Calculated properties

An O atom (bonded to 2 In and 2 Ga; 3.09 Å from the defect) at an O vacancy (charge 0; the missing O was bonded to 1 Ga and 3 Zn; nearest metals Ga at 1.5 Å, Zn at 1.5 Å, Zn at 2.6 Å, Zn at 2.7 Å and Ga at 3.6 Å) in amorphous InGaZnO4 was studied in r2SCAN meta-GGA (remark: such values missed their lab check; a learned potential made the glass; the sign means little, as η is near 1), where its ¹⁷O NMR quadrupolar coupling parameter C_Q equals 1.92 MHz and its η (EFG) equals 0.97.
Within HSE06 on r2SCAN geometries, an O atom (bonded to 4 In; 3.62 Å from the defect) at an O vacancy (charge +2; the missing O was bonded to 2 In and 2 Zn; nearest metals Zn at 1.8 Å, In at 2.3 Å, Zn at 2.9 Å, In at 2.9 Å and Zn at 3.2 Å) in amorphous mixed oxide of indium, gallium and zinc in the atomic proportions 2:1:2 (remark: such values missed their lab check; a learned potential made the glass) is found to have a ¹⁷O NMR quadrupolar coupling parameter C_Q of -2.36 MHz.
Within LAK on r2SCAN geometries, an O atom (bonded to 1 Ga and 2 Zn; to 1 In, 1 Ga and 2 Zn without the defect; 3.22 Å from the defect) at an O vacancy (charge 0; the missing O was bonded to 3 In and 1 Zn; nearest metals In at 1.8 Å, Zn at 1.8 Å, In at 2.2 Å, In at 2.9 Å and Zn at 3.7 Å) in amorphous mixed oxide of indium, gallium and zinc in the atomic proportions 1:1:2 (remark: such values missed their lab check; a learned potential made the glass) is found to have a ¹⁷O NMR quadrupolar coupling parameter C_Q of 3.03 MHz.
An O atom (bonded to 2 In and 2 Zn; 2.93 Å from the defect) at interstitial H (charge -1; as H on metal; nearest metals Zn at 1.7 Å, Zn at 1.8 Å, In at 2.8 Å, Zn at 2.9 Å and Zn at 3.1 Å) in amorphous In-Zn-O with In:Zn = 1:1 was studied in r2SCAN meta-GGA (remark: such values missed their lab check; a learned potential made the glass; usually not the lowest form at this charge), where its ¹⁷O NMR quadrupolar coupling parameter C_Q equals -2.07 MHz and its η (EFG) equals 0.57.
An O atom (bonded to 1 In and 3 Zn; 3.47 Å from the defect) at interstitial H (charge -1; as H on metal; nearest metals Zn at 1.6 Å, Zn at 1.8 Å, In at 2.9 Å, Zn at 3.0 Å and In at 3.3 Å) in amorphous mixed oxide of indium, gallium and zinc in the atomic proportions 1:1:4 was studied in LAK on r2SCAN geometries (remark: such values missed their lab check; a learned potential made the glass; usually not the lowest form at this charge), where its ¹⁷O NMR quadrupolar coupling parameter C_Q equals -3.79 MHz.
Within HSE06 on r2SCAN geometries, an O atom (bonded to 3 In; 2.76 Å from the defect) at an O vacancy holding one H (charge -1; as H on metal; the missing O was bonded to 3 In and 1 Ga; nearest metals In at 2.2 Å, In at 2.2 Å, Ga at 2.6 Å, In at 2.9 Å and In at 3.0 Å) in amorphous mixed oxide of indium, gallium and zinc in the atomic proportions 4:1:1 (remark: such values missed their lab check; a learned potential made the glass; metals trap two of the electrons, and in HSE06 such forms are almost never as stable as charge +1; includes a lasting rearrangement of the glass) is found to have a ¹⁷O NMR quadrupolar coupling parameter C_Q of 4.10 MHz.
An O atom (bonded to 3 Ga; 2.73 Å from the defect) at interstitial H (charge -1; as a hydroxyl; nearest metals Ga at 2.4 Å, Ga at 2.7 Å, Ga at 3.6 Å, Ga at 3.7 Å and Ga at 3.7 Å) in amorphous Ga2O3 was studied in HSE06 on r2SCAN geometries (remark: such values missed their lab check; a learned potential made the glass; metals trap two of the electrons, and in HSE06 such forms are almost never as stable as charge +1), where its ¹⁷O NMR quadrupolar coupling parameter C_Q equals 5.96 MHz.
Within r2SCAN meta-GGA, an O atom (bonded to 3 In at 2.04 to 2.08 Å) in amorphous mixed oxide of indium, gallium and zinc in the atomic proportions 3:1:1 (melt-quench model no. 1, without defects) (remark: such values missed their lab check; a learned potential made the glass) is found to have a ¹⁷O NMR quadrupolar coupling parameter C_Q of 4.04 MHz and a η (EFG) of 0.35.